At the r2SCAN with HSE06's shift level, glassy YHfOx (Y:Hf = 68:32) (remark: a learned potential made the glass) shows a theoretical Tauc gap of 5.308 eV and a refractive index (633 nm) of 2.022.
According to r2SCAN with HSE06's shift, amorphous Si70Y16B14 oxide (remark: a learned potential made the glass) has a theoretical Tauc gap of 7.021 eV and a refractive index (633 nm) of 1.542.